Simulation summary

At the r2SCAN meta-GGA level, amorphous In0.7B0.3O1.09N0.27 on 4H-SiC (remark: a learned potential made the glass) shows a dielectric film density of 5.589 g/cm³.